Task: estimate the SCAN, Reuss's bound, as under hydrostatic pressure result for rhombohedral GeTe.
Answer: bulk modulus 39 GPa
Measurements on it find a bulk modulus of 49.9 GPa.